DFT results

r2SCAN predicts that cubic Ho3MnNi4Sb4 (P-43m) has a density ρ of 8.77 g cm⁻³, a formation energy with respect to competing phases of 62 meV per atom and a total DOS at the Fermi energy of 0.27 per eV per atom.

r2SCAN predicts that ReB2-type tungsten diboride (non-spin-polarized) has a density ρ of 11.93 g cm⁻³, a cohesion energy of 7.15 eV per atom and a total DOS at the Fermi energy of 0.107 per eV per atom. In the lab, WB2 (hexagonal) shows a density of 12.75 g/cm³.

PBEsol predicts that cubic Co3RuGa4 (Im-3m) has a density ρ of 9.63 g cm⁻³, a formation energy with respect to competing phases of 0 meV per atom and a total DOS at the Fermi energy of 0.34 per eV per atom.

r2SCAN+U predicts that orthorhombic RaCr2VO6 (Cmc2_1) has a density ρ of 5.47 g cm⁻³ and a formation energy with respect to competing phases of 74 meV per atom.

r2SCAN predicts that hexagonal ScTi2B4C (P6_3/mmc) has a density ρ of 4.29 g cm⁻³, a formation energy with respect to competing phases of 2 meV per atom, a cohesion energy of 6.72 eV per atom and a total DOS at the Fermi energy of 0.21 per eV per atom.

rev-vdW-DF2 predicts that FeOCl-type zirconium nitride iodide has a density ρ of 5.29 g cm⁻³ and a formation energy with respect to competing phases of -116 meV per atom. In experiments on it, the density is 5.31 g/cm³ (FeOCl type, X-ray density, X-ray powder diffraction).

PBEsol predicts that Nb2BSe (P63/mmc) has a density ρ of 7.74 g cm⁻³, a formation energy with respect to competing phases of 38 meV per atom and a total DOS at the Fermi energy of 0.35 per eV per atom.

PBEsol predicts that hexagonal Pa4TiMo (P6/mmm) has a density ρ of 14.62 g cm⁻³ and a total DOS at the Fermi energy of 1.00 per eV per atom.